[HSE06 on r2SCAN geometries] amorphous In-Ga oxide (In:Ga = 1:5), Ga atom (neighbours O at 1.81, 1.82, 1.86 and 1.92 Å; nearest metal Ga at 2.76 Å; 2.17 Å from the defect) at an O vacancy (charge +2; the missing O was bonded to 1 In and 2 Ga; nearest metals Ga at 2.2 Å, In at 2.3 Å, Ga at 2.7 Å, Ga at 2.9 Å and Ga at 3.3 Å) (remark: such values missed their lab check; a learned potential made the glass; the sign means little, as η is near 1): quadrupole coupling C_Q of ⁷¹Ga = 22.1 MHz, field-gradient asymmetry η = 1